| crystal | symmetry | system | theory | lattice constant a [Å] | lattice constant b [Å] | lattice constant c [Å] | mean distance from the doped site to its 12 nearest neighbours [Å] | change in volume per atom [%] |
|---|---|---|---|---|---|---|---|---|
| intermetallic Nb₅Ir₇ | Pmm2 | Fe_{Ir} (site 5 of 5), 1 in every 14 substituted | r²SCAN | 2.827 | 13.69 | 4.819 | 2.789 | -0.253 |